1. molybdenum diphosphide (MoP2) in Cmc2_1, (100) biaxial strain, ε = -1%: DFT-r2SCAN volume 14.6 Å^3/atom
2. MnPtCaSi2 in I-4m2: DFT-PBEsol volume 16.2 Å^3/atom
3. SnSb4Te7 in P-3m1: r2SCAN+rVV10 volume 32.6 Å^3/atom
4. Cu3TaTi4 in P4/mmm: MACE-MPA-0 (machine-learned potential) volume 15.3 Å^3/atom
5. TiZrGeSi3 in C2: PET-OMat-S (machine-learned potential) volume 16.0 Å^3/atom
6. VW2TaP4 in P-6m2: r2SCAN+SOC volume 14.5 Å^3/atom
7. KCdP in P4/nmm: PBEsol+D3(BJ) volume 23.5 Å^3/atom
8. SnGeO2 in P4/nmm, [100] axis strained uniaxially by +1%: r2SCAN+rVV10 volume 15.4 Å^3/atom